DFT results

Crystal & System & Functional & Distance from the Pd atom to its nearest neighbour, Sb (charge 0) [Å] & Displacement of the Pd atom from the lattice site (charge 0) [Å] \\
\hline
zinc blende InSb & Pd$_\text{In}$ center & DD-RSH-CAM & 2.59 & 0.01 \\